Mo2SSe3 (space group P1)
functional: rev-vdW-DF2
energy relative to the ordered Pm structure: 19.97 meV atom⁻¹

Zn2Ba2Se3S (space group No. 1)
functional: DFT-PBEsol
energy relative to the ordered Pm structure: 1.416 meV atom⁻¹
direction-averaged hole mass mh (harmonic mean): 0.727 mₑ

PdNiPt2Zr4 (space group No. 1), P1 site ordering, fraction of unlike pairs = 56%
functional: r2SCAN+rVV10
remark: doubtful: it includes the strain energy of another functional's geometry
energy relative to the ordered Pm structure: -2.455 meV atom⁻¹

Ba2Pd2SeS3 (space group C2)
functional: DFT-r2SCAN
energy relative to the ordered Pm structure: -1.755 meV atom⁻¹

Zn2SSe (space group Cm)
functional: r2SCAN+D4
remark: doubtful: it includes the strain energy of another functional's geometry
energy relative to the ordered Pm structure: 1.764 meV atom⁻¹

Pb3GeSe4 (space group No. 12)
functional: DFT-HSE06
remark: doubtful: it includes the strain energy of another functional's geometry
energy relative to the ordered Pm structure: -5.024 meV atom⁻¹

Bi4SeSTe4 (space group No. 12), C2/m site ordering, fraction of unlike pairs = 100%
functional: DFT (LDA)
remark: doubtful: it includes the strain energy of another functional's geometry
energy relative to the ordered Pm structure: 0.045 meV atom⁻¹

SnCrRbSe4 (space group No. 1), P1 site ordering, fraction of unlike pairs = 56%
functional: DFT-HSE06
remark: doubtful: it includes the strain energy of another functional's geometry
energy relative to the ordered Pm structure: -10.83 meV atom⁻¹

PdPtNi2Si4 (space group P1), P1 order with 67% unlike pairs
functional: DFT-HSE06
remark: doubtful: it includes the strain energy of another functional's geometry
energy relative to the ordered Pm structure: -2.542 meV atom⁻¹

Al2GaIn3Sb6 (space group No. 8), Cm site ordering, fraction of unlike pairs = 50%
functional: PET-MAD-S 1.6 (machine-learned potential)
energy relative to the ordered Pm structure: 0.334 meV atom⁻¹

BiInSb2S3Te3 (space group No. 8), Cm site ordering, fraction of unlike pairs = 100%
functional: PBE0
remark: doubtful: it includes the strain energy of another functional's geometry
energy relative to the ordered Pm structure: -9.448 meV atom⁻¹

Pt3PdSi4 (space group No. 8)
functional: DFT-HSE06
remark: doubtful: it includes the strain energy of another functional's geometry
energy relative to the ordered Pm structure: 0.944 meV atom⁻¹

In4N3P (space group No. 9)
functional: DFT-r2SCAN
energy relative to the ordered Pm structure: 2.951 meV atom⁻¹

PdAg3PtNb (space group No. 1)
functional: DFT-HSE06
remark: doubtful: it includes the strain energy of another functional's geometry
energy relative to the ordered Pm structure: 0.070 meV atom⁻¹

Fe2La2SiGe3 (space group No. 2)
functional: HISS
remark: doubtful: it includes the strain energy of another functional's geometry
energy relative to the ordered Pm structure: 80.56 meV atom⁻¹

ordered HgSe0.75S0.25 (space group No. 9)
functional: HSE06+D3(BJ)
remark: doubtful: it includes the strain energy of another functional's geometry
energy relative to the ordered Pm structure: -2.397 meV atom⁻¹

Co2MoTi3Si2Ge (space group No. 46)
functional: HSE12
remark: doubtful: it includes the strain energy of another functional's geometry
energy relative to the ordered Pm structure: 1.897 meV atom⁻¹

Ni4RuCo3Si4 (space group No. 2)
functional: DFT-HSE06
remark: doubtful: it includes the strain energy of another functional's geometry
energy relative to the ordered Pm structure: 195.9 meV atom⁻¹

ZrMgK2Se3S (space group No. 1)
functional: SCAN+rVV10
remark: doubtful: it includes the strain energy of another functional's geometry
energy relative to the ordered Pm structure: 4.603 meV atom⁻¹

CoFe5MnGe (space group No. 8)
functional: DFT-r2SCAN
remark: doubtful
energy relative to the ordered Pm structure: 29.08 meV atom⁻¹

ordered InTe0.25S0.75 (space group No. 12), Cm site ordering, fraction of unlike pairs = 50%
functional: PBEsol+D3(BJ)
remark: doubtful: it includes the strain energy of another functional's geometry
energy relative to the ordered Pm structure: 0.280 meV atom⁻¹

ordered Mo0.25W0.75Te2 (space group No. 9)
functional: HSE12s
remark: doubtful: it includes the strain energy of another functional's geometry
energy relative to the ordered Pm structure: 0.090 meV atom⁻¹

Ga2InAlPSb3 (space group No. 1), P1 site ordering, fraction of unlike pairs = 50%
functional: DFT-PBEsol
energy relative to the ordered Pm structure: -1.651 meV atom⁻¹

Pt2La3CaSi2 (space group No. 1)
functional: DFT-HSE06
remark: doubtful: it includes the strain energy of another functional's geometry
energy relative to the ordered Pm structure: 3.852 meV atom⁻¹

Na2Sb2SeS3 (space group No. 12)
functional: MS-B86bl
remark: doubtful: it includes the strain energy of another functional's geometry
energy relative to the ordered Pm structure: -2.549 meV atom⁻¹

Bi2Sn2InTl (space group No. 1)
functional: DFT-PBEsol
energy relative to the ordered Pm structure: -1.748 meV atom⁻¹

Cs4Pd2Te3Se (space group Cmc21), Cm order with 50% unlike pairs
functional: optB88-vdW
remark: doubtful: it includes the strain energy of another functional's geometry
energy relative to the ordered Pm structure: 1.738 meV atom⁻¹

GaIn3TeSe2S (space group No. 8), Cm site ordering, fraction of unlike pairs = 0%
functional: PET-OMAD-S (machine-learned potential)
remark: doubtful: it includes the strain energy of another functional's geometry
energy relative to the ordered Pm structure: 11.11 meV atom⁻¹

In2TlCsICl3 (space group No. 8)
functional: DFT (LDA)
remark: doubtful: it includes the strain energy of another functional's geometry
energy relative to the ordered Pm structure: -16.47 meV atom⁻¹

TlLa2NaSe3S (space group No. 1)
functional: optB88-vdW
remark: doubtful: it includes the strain energy of another functional's geometry
energy relative to the ordered Pm structure: 4.263 meV atom⁻¹

Fe3MoB4 (space group No. 9)
functional: optPBE-vdW
remark: doubtful: it includes the strain energy of another functional's geometry
energy relative to the ordered Pm structure: 30.15 meV atom⁻¹

BiIn2Cu2Co2Sb (space group No. 1), P1 site ordering, fraction of unlike pairs = 67%
functional: DFT-HSE06
remark: doubtful: it includes the strain energy of another functional's geometry
energy relative to the ordered Pm structure: -3.849 meV atom⁻¹